Computed values

Task: estimate the r²SCAN+rVV10 result for Te substituting for As (Te$_{\mathrm{As}}$) in As1 Ba1 O5 Pd1 (C2/c, No. 15) (1-in-4 replacement).
Answer: calculated width of the largest electronic gap close to E$_F$ 0.735 eV and calculated E$_{gap}$ (HOMO-LUMO) 0.000 eV

Task: estimate the AM05 result for the neutral Y vacancy (V$_{\mathrm{Y}}$) in a sheet of Br2 F1 Y1 (36-site supercell).
Answer: calculated width of the largest electronic gap close to E$_F$ 2.112 eV and calculated E$_{gap}$ (HOMO-LUMO) 0.125 eV

Task: estimate the GGA-PBEsol result for Na substituting for Al (Na$_{\mathrm{Al}}$) in CaTi2O4-type magnesium aluminum oxide (dopant: Na, 8.33%).
Answer: calculated width of the largest electronic gap close to E$_F$ 4.914 eV and calculated E$_{gap}$ (HOMO-LUMO) 0.000 eV

Task: estimate the HSE result for Cs2MoOBr5 (I4mm).
Answer: calculated width of the largest electronic gap close to E$_F$ 2.495 eV, calculated E$_{gap}$ (HOMO-LUMO) 2.495 eV and largest on-site spin moment 0.480 μB

Q: What does DFT-LDA give for the neutral Se vacancy (V$_{\mathrm{Se}}$) (site 1 of 5) in a sheet of Se10 Sn4 Ti1 (30-site supercell)?
A: The calculated width of the largest electronic gap close to E$_F$ is 0.312 eV and the calculated E$_{gap}$ (HOMO-LUMO) is 0.312 eV.

Task: estimate the HSE result for As substituting for Bi (As$_{\mathrm{Bi}}$) in Bi1 Ga1 Hf2 Ni2 (Fdd2, No. 43) (1-in-4 replacement).
Answer: calculated width of the largest electronic gap close to E$_F$ 0.523 eV and calculated E$_{gap}$ (HOMO-LUMO) 0.523 eV

Task: estimate the HSE12 result for the neutral Sb vacancy (V$_{\mathrm{Sb}}$) in ordered AlAs$_{0.8}$Sb$_{0.2}$ (Cm, No. 8) (50-site supercell).
Answer: calculated width of the largest electronic gap close to E$_F$ 0.840 eV, calculated E$_{gap}$ (HOMO-LUMO) 0.840 eV, net μ$_{spin}$ per cell 1 μB and largest on-site spin moment 0.071 μB

Task: estimate the HSE result for the neutral N vacancy (V$_{\mathrm{N}}$) (next to 1 In and 5 Sc) in In1 N6 Sc4 Y1 (Pm, No. 6) (24-site supercell).
Answer: calculated width of the largest electronic gap close to E$_F$ 1.075 eV and calculated E$_{gap}$ (HOMO-LUMO) 0.000 eV